Calculations on LaPd2AlSn (P4/nmm) with r2SCAN meta-GGA yield a L* (CIELAB colour) of 81, an a* (CIELAB colour) of -1, a CIE b* of 19 and a colour coordinate C* (CIELAB) of 19. Calculations on SrAgIn2 (Cmcm) with r2SCAN meta-GGA yield a L* (CIELAB colour) of 81, an a* (CIELAB colour) of 0.00, a CIE b* of 0.00 and a colour coordinate C* (CIELAB) of 1. Calculations on SrPd12 (I4/mmm) with r2SCAN meta-GGA yield a L* (CIELAB colour) of 82, an a* (CIELAB colour) of -1, a CIE b* of 2 and a colour coordinate C* (CIELAB) of 2. With r2SCAN meta-GGA, we obtain for La2Ir4SnSi3 (P-4m2) a L* (CIELAB colour) of 75, an a* (CIELAB colour) of -1, a CIE b* of 4 and a colour coordinate C* (CIELAB) of 5. Calculations on Sc6CuZn5 (Cmmm) with r2SCAN meta-GGA yield a L* (CIELAB colour) of 74, an a* (CIELAB colour) of 0.00, a CIE b* of 2 and a colour coordinate C* (CIELAB) of 2. With r2SCAN meta-GGA, we obtain for La2CuGa7 (P4mm) a L* (CIELAB colour) of 82, an a* (CIELAB colour) of 0.00, a CIE b* of 1 and a colour coordinate C* (CIELAB) of 1. Calculations on Hf2MoSn (P4/mmm) with r2SCAN meta-GGA yield a L* (CIELAB colour) of 77, an a* (CIELAB colour) of 1, a CIE b* of -2 and a colour coordinate C* (CIELAB) of 2. With r2SCAN meta-GGA, we obtain for ZrMo5 (C2/m) a L* (CIELAB colour) of 82, an a* (CIELAB colour) of -1, a CIE b* of 2 and a colour coordinate C* (CIELAB) of 2. Calculations on Sr2Mg6RhIr (Fm-3m) with r2SCAN meta-GGA yield a L* (CIELAB colour) of 71, an a* (CIELAB colour) of 0.00, a CIE b* of -5 and a colour coordinate C* (CIELAB) of 5. With r2SCAN+rVV10, we obtain for Y6RuTe2 (P-62m) a L* (CIELAB colour) of 74, an a* (CIELAB colour) of -3, a CIE b* of 2 and a colour coordinate C* (CIELAB) of 4. With r2SCAN meta-GGA, we obtain for La7Ga3N2 (Cmmm) a L* (CIELAB colour) of 80, an a* (CIELAB colour) of 0.00, a CIE b* of 6 and a colour coordinate C* (CIELAB) of 6. With r2SCAN meta-GGA, we obtain for HfTiC (P3m1) a L* (CIELAB colour) of 65, an a* (CIELAB colour) of 10, a CIE b* of -5 and a colour coordinate C* (CIELAB) of 11. With r2SCAN meta-GGA, we obtain for RhPd2Sb6 (P-31m) a L* (CIELAB colour) of 83, an a* (CIELAB colour) of 0.00, a CIE b* of -1 and a colour coordinate C* (CIELAB) of 1. With r2SCAN meta-GGA, we obtain for Ni2Sc3B2N3 (I4/mmm) a L* (CIELAB colour) of 63, an a* (CIELAB colour) of -5, a CIE b* of -2 and a colour coordinate C* (CIELAB) of 5. With r2SCAN meta-GGA, we obtain for Ag3InGa9 (C2/m) a L* (CIELAB colour) of 94, an a* (CIELAB colour) of 0.00, a CIE b* of 1 and a colour coordinate C* (CIELAB) of 1. With r2SCAN meta-GGA, we obtain for Sc4RuInGa2 (R-3m) a L* (CIELAB colour) of 74, an a* (CIELAB colour) of 1, a CIE b* of -4 and a colour coordinate C* (CIELAB) of 4. With r2SCAN meta-GGA, we obtain for La4Mg5Ge6 (Cmc2_1) a L* (CIELAB colour) of 77, an a* (CIELAB colour) of 0.00, a CIE b* of 1 and a colour coordinate C* (CIELAB) of 1. With r2SCAN meta-GGA, we obtain for Mg2Rh3Ga (P-3m1) a L* (CIELAB colour) of 77, an a* (CIELAB colour) of 2, a CIE b* of 1 and a colour coordinate C* (CIELAB) of 2. With r2SCAN meta-GGA, we obtain for Ni5CuAl6 (Cmmm) a L* (CIELAB colour) of 70, an a* (CIELAB colour) of -8, a CIE b* of -11 and a colour coordinate C* (CIELAB) of 14. With r2SCAN meta-GGA, we obtain for Ti3Co2Pt (P4/mmm) a L* (CIELAB colour) of 74, an a* (CIELAB colour) of 1, a CIE b* of -3 and a colour coordinate C* (CIELAB) of 3. Calculations on BaMgGa2Al (I-4m2) with r2SCAN meta-GGA yield a L* (CIELAB colour) of 78, an a* (CIELAB colour) of 2, a CIE b* of -3 and a colour coordinate C* (CIELAB) of 4. With r2SCAN meta-GGA, we obtain for La5Pb3As (P63/mcm) a L* (CIELAB colour) of 74, an a* (CIELAB colour) of -1, a CIE b* of 5 and a colour coordinate C* (CIELAB) of 5. With r2SCAN meta-GGA, we obtain for Sr2Ir4InSn3 (P-4m2) a L* (CIELAB colour) of 79, an a* (CIELAB colour) of -2, a CIE b* of 5 and a colour coordinate C* (CIELAB) of 6. Calculations on Mg3AgBi (P2_1/m) with r2SCAN meta-GGA yield a L* (CIELAB colour) of 82, an a* (CIELAB colour) of 0.00, a CIE b* of -2 and a colour coordinate C* (CIELAB) of 2.